{"formula": "bare MgO(100)", "case": "surface Mg atom (bonded to 5 O; 2.2 Å below the adsorbate-free surface's top heavy atom) beside intact adsorbed ZrCl4, coverage 0.71 per nm²", "xc": "PBEsol ΔSCF on r2SCAN+rVV10 geometries", "remark": "its lab check passed, but had no case like this; a bond of the surface opens", "Mg 2p3/2 chemical shift referenced to the substrate's own Mg 2p3/2 line [eV]": 0.46}